Calculated properties

## GaNiMgO4 (Imma, #74), +1% biaxial strain in the (100) plane
PBEsol results
computed band gap: 0.00 eV

## Fe6C3N2 (R-3m), at 4 GPa
HSE06 results
computed band gap: 0.00 eV

## Zr2N2BrI (Pmm2)
B1WC results
computed band gap: 2.37 eV

## hexagonal Pd2Si, +2% biaxial strain in the (10-10) plane, other dimensions held
PBEsol results
computed band gap: 0.00 eV
experiment: unstrained Pd2Si (P-62m): band gap 0 eV (a metal, no gap)

## In2B4PSb5 (P3m1, #156), +1.5% biaxial strain in the (0001) plane, other dimensions held
HLE17 results
computed band gap: 0.00 eV

## WTiCSi (R3m, #160), +2.4% biaxial strain in the (0001) plane
PBEsol results
computed band gap: 0.00 eV

## Zn3STe2 (Imm2)
HSE06 results
computed band gap: 2.12 eV

## AuCl3 (P21/c, #14), at 8 GPa
DD-r2SCANH results
computed band gap: 1.87 eV

## La2WO6 (Pmn21)
HISS results
computed band gap: 5.09 eV

## AlIn3Sc2N6 (P3m1, #156)
HSE06 results
computed band gap: 2.14 eV

## C4H5N3O5 (P-1, #2), at 2 GPa
HSE06+D3(BJ) results
computed band gap: 3.49 eV

## NiBa2P2 (I4/mmm, #139)
optB88-vdW results
computed band gap: 0.00 eV

## ZrTe5 (Cmcm, #63), -3% biaxial strain in the (001) plane, other dimensions held
HSE06+D3(BJ) results
computed band gap: 0.00 eV
experiment: ZrTe5 (Cmcm): optical gap 0.03 eV (single crystal, 3e+16 carriers per cm³, low-carrier sample A, absorption onset well above the 6 meV band gap, optical conductivity)

## CuCo2Hf2 (P4/mbm, #127), on the lattice of Hf2Co2Au
HSE06 results
computed band gap: 0.00 eV

## AgEu (Pnma, #62)
r2SCAN results
computed band gap: 0.00 eV

## Sb2O3 (P63mc)
HSE06 results
computed band gap: 1.62 eV
experiment: Sb2O3 (senarmontite, Fd-3m): band gap 4.2 eV

## AlCo4Ti5 (P4/mmm, #123), -2% biaxial strain in the (110) plane
r2SCAN results
computed band gap: 0.00 eV

## InTa3Bi5 (P6/mmm)
PBEsol results
computed band gap: 0.00 eV

## C28H14O6 (P21/c, #14)
HSE06+D3(BJ) results
computed band gap: 1.15 eV

## ZrNiGe4 (P4/mmm), -2% biaxial strain in the (001) plane
PBEsol results
computed band gap: 0.00 eV

## Ba2OsAs2 (I4/mmm)
LDA results
computed band gap: 0.00 eV

## C6H3Br3 (C2/c, #15)
r2SCAN+D3(BJ)+SOC results
computed band gap: 3.33 eV

## Be3Ba3As2PH3 (R3, #146)
r2SCAN results
computed band gap: 1.77 eV

## beta-SnSe
M06-SX results
computed band gap: 0.72 eV
experiment: SnSe (layered orthorhombic, Pnma): band gap 0.86 eV (298 K)